{"formula": "MoTiBa₃O₈", "sg": "R3m, #160", "xc": "PBEsol", "remark": "doubtful", "electron effective mass m* [m_0]": 3.61}